Compound  Space group  Functional  Formation enthalpy [eV per atom]
hexagonal WCu3Se5  P63/mmc, hexagonal  r2SCAN+rVV10  -0.05
monoclinic CrGaO3  C2/m, monoclinic  r2SCAN+U  -2.28